* Na₅LiC₆ [Imm2]: PBEsol ε(0) 8
* Cd₂ZnS₃ [F222]: PBEsol (remark: doubtful) ε(0) 10
* Zn2SeS [P-4m2]: LDA ε(0) 9
* LaScO₃ [C2/m]: PBEsol ε(0) 13; vs expt.: LaScO3 (Pnma): static permittivity 30 (298 K)
* AlBN₂ [Cm]: PBEsol ε(0) 9
* K4Ag2SbAs [Amm2]: PBE (remark: doubtful) ε(0) 13
* Al₆Sb₅P [Cm]: PBE (remark: doubtful) ε(0) 13
* ilmenite CdSnO₃ [R3̄]: PBEsol (remark: doubtful) ε(0) 12
* LiBiS2 [R-3m]: PBE ε(0) 182
* Be2I3Br [Cm]: r2SCAN+D3(BJ) ε(0) 4
* ScInGaN3 [P3m1]: PBEsol ε(0) 47
* Sc₂MgO₄ [Fd3̄m]: PBEsol ε(0) 15
* SbPO4 [P21/m]: PBE+D3(BJ) ε(0) 21
* PbCdF₄ [R3̄m]: PBE (remark: doubtful) ε(0) 18
* SiGe₅N₈ [I4̄]: PBEsol ε(0) 12
* GeSiC₂ [P3m1]: PBEsol ε(0) 11
* K₃Au₃Sb₂ [R3̄m]: PBEsol (remark: doubtful) ε(0) 20
* Li₄SiGeO₆ [Cm]: PBEsol ε(0) 7
* B₃P₂N [Cmc2₁]: PBE ε(0) 9
* SnGeC2 [Cm]: PBEsol ε(0) 12
* NaAgAu₂F₈ [I422]: PBEsol ε(0) 6
* spinel Si₂GeN₄: PBEsol ε(0) 12
* LiH2OBr [Cmcm]: PBEsol ε(0) 9
* ScAlO₃ [R3c]: PBEsol ε(0) 15